ZrTiSi4 (F222), (110) surface, 8.6 Å film by r²SCAN => work function 4.0 eV
(100) GaMgN surface (P4/nmm, no. 129), t_film = 4.8 Å by GGA-PBEsol (remark: doubtful) => work function 4.2 eV